When a slab cut parallel to the (010) plane of PdNiGeSi (about 12 Å thick, orientation given in the ordered crystal's axes, with platinum in place of the outermost germanium) is calculated with GGA-PBE, the DOS within ~0.2 eV of EF is 0.531 states/eV per atom. We ran vdW-DF-cx on the (100) facet of tetragonal BaSrSi4 [I-4m2, No. 119] (9.0 Å thin film) and found that its DOS within ~0.2 eV of EF is 0.360 states/eV per atom. When the (001) facet of orthorhombic Ti2NbN3 [Immm, No. 71] (9.1 Å thin film) is calculated with GGA-PBE, the DOS within ~0.2 eV of EF is 0.428 states/eV per atom. When L12 NiAu3 [Pm-3m, No. 221] is calculated with GGA-PBE (remark: doubtful), the DOS within ~0.2 eV of EF is 0.591 states/eV per atom and the Fermi velocity averaged over the Fermi surface is 5.403 10⁵ m/s. When trigonal NbTiN2 [P-3m1, No. 164] is calculated with r²SCAN, the DOS within ~0.2 eV of EF is 0.692 states/eV per atom and the Fermi velocity averaged over the Fermi surface is 3.067 10⁵ m/s. When monoclinic HfTaS2Se2 [P2/m, No. 10] is calculated with DFT-LDA, the DOS within ~0.2 eV of EF is 0.347 states/eV per atom. We ran GGA-PBE on the (10-10) surface of CoNi2Si6 [P-3m1] (9.9 Å film) (remark: doubtful) and found that its DOS within ~0.2 eV of EF is 0.304 states/eV per atom. When orthorhombic TiNbO4 [Cmmm, No. 65] is calculated with PBE+U, the DOS within ~0.2 eV of EF is 0.506 states/eV per atom. When a slab cut parallel to the (0001) plane of VSi2 (roughly 11 Å in thickness, outermost V sites occupied by Ti) is calculated with DFT-LDA (remark: doubtful), the DOS within ~0.2 eV of EF is 0.750 states/eV per atom. We ran DFT-LDA on monoclinic Pt3S2Se4 [C2/m, No. 12] (remark: doubtful) and found that its DOS within ~0.2 eV of EF is 0.189 states/eV per atom. When the (010) facet of orthorhombic CuAuTe [Cmcm, No. 63] (17.7 Å thin film) is calculated with DFT-LDA, the DOS within ~0.2 eV of EF is 0.226 states/eV per atom. We ran GGA-PBEsol on the (100) surface of MoPt [Pmma] (6.8 Å film) and found that its DOS within ~0.2 eV of EF is 1.200 states/eV per atom.